Calculated properties

## isolated Ru adatom on Au(111) under 1.5% biaxial compressive strain
r²SCAN+rVV10 results
shortest distance to an Au atom at the transition state of the lowest-barrier hop: 2.59 Å
h$_{TS}$ of the easiest hop (zero at the clean surface's outermost atom): 1.91 Å
Bader charge at the transition state for the most favourable hop: 0.45 e
adatom spin moment magnitude (Hirshfeld) at the lowest-barrier hopping saddle point: 2.83 μ_B